Crystal	Case	Method	Remark	Mean length of the N-Ti bonds to the surface [Å]	Mean length of the C-Ti bonds to the surface [Å]	Mean Bader charge of a molecule's largest adsorbed fragment [e]	Change in the cell's dipole moment from the uninhibited surface (positive if its positive end points outward) [e Å]
clean TiN(100) surface	inhibitor layer of N,N-dimethylaniline (bound by PhNMe2 → C8H10N* + ½ H2), grafting density 0.6 molecules/nm², 1.78 nm² simulation cell	r2SCAN+rVV10	its electronic state is in doubt	2.41	2.22	-0.65	-0.09